Calculated properties

| Compound | Symmetry | Case | Functional | Remark | Result |
|---|---|---|---|---|---|
| theta-Al₂O₃ | - | interstitial H (Hᵢ), charge 0, spin 1/2, about Cs symmetry, nucleus: Al with 4 O at 1.76 to 1.82 Å and 1 H at 1.98 Å, 1.98 Å from the atom with the most spin, mean of 2 alike | DD-PBE0 on HSE06 geometries | this charge is never the stable one | ²⁷Al C_Q 4.52 MHz; Voronoi spin population of the atom 0.025 electrons |
| wurtzite AlN | P63mc | Si on Al's site, charge 0, spin 1/2, about Cs symmetry, nucleus: Al with 4 N at 1.88 to 1.90 Å, 3.15 Å from the atom with the most spin | HSE06 | this charge is never the stable one | ²⁷Al C_Q -2.06 MHz; EFG asymmetry (V_xx − V_yy)/V_zz 0.67; Voronoi spin population of the atom 0.020 electrons; atomic s spin population ρ_s (PAW sphere) 0.007 electrons; p-orbital spin population in the atom's PAW sphere 0.006 electrons; d-orbital spin population in the atom's PAW sphere 0.001 electrons |